hexagonal elemental bismuth (Bi) (P63/mmc), (0001) surface, film thickness 10.4 Å by PBEsol+D3(BJ) (remark: doubtful: it includes the strain energy of another functional's geometry) => surface energy per unit area 0.43 J m⁻² [observed: Bi (phase not stated): mean surface energy 0.55 J/m² (523 K, approximate value)]
orthorhombic Al6NiFe5(010) surface (Cmmm), film thickness 18.1 Å by PET-OMat-S (machine-learned potential) => surface energy per unit area 1.94 J m⁻²
Mg3Au2Zn2 (Cmmm), (100) surface, 10.1 Å film by PBEsol (remark: doubtful) => density of states within about 0.2 eV of the Fermi energy 0.333 states/eV per atom
rhombohedral Cr2Ti2C3N (R-3m) by r2SCAN => cell length a 2.947 angstrom, unit-cell edge length c 28.77 angstrom
Mn4SnSb3 (P-6m2), neutral Sb vacancy (site 1 of 2), 32-atom cell by PBEsol => average outward relaxation of the first-neighbor shell around the defect 0.017 angstrom, maximum displacement of a host atom from its unrelaxed position 0.041 angstrom
tetragonal In2PdRhLa(100) surface (P4/nmm), film thickness 4.5 Å by PET-OMAD-S (machine-learned potential) => surface energy per unit area 0.80 J m⁻²
tetragonal CrFeYSi2 (I-4m2) by WC => density of states within about 0.2 eV of the Fermi energy 0.679 states/eV per atom, spin polarization ratio near the Fermi energy -10.72 %, highest spin moment of any atom 1.707 μB
Bi3SbS2Te4 (P1), neutral H interstitial, 30-atom cell by LDA => calculated largest E_g near the Fermi energy 0.317 eV, calculated occupied-unoccupied gap 0.000 eV
orthorhombic Al3In2P2As3 (Imm2) by r2SCAN+D4 (remark: doubtful: it includes the strain energy of another functional's geometry) => formation energy -0.52 eV/atom
monoclinic AlIn3Sc4N8 (Pm), neutral N vacancy (next to 2 Al, 3 In and 1 Sc), 32-atom supercell by HSE06 => calculated largest E_g near the Fermi energy 1.217 eV, calculated occupied-unoccupied gap 0.000 eV
α-trigermanium tetranitride by WC (remark: doubtful: it includes the strain energy of another functional's geometry) => formation energy -0.11 eV/atom [observed: Ge3N4 (phase not stated): formation enthalpy -63 kJ/mol]
MgHf4N5 (I4/m), (100) surface, 10.6 Å film by r2SCAN+D3(BJ)-ATM => calculated energy gap 0.00 eV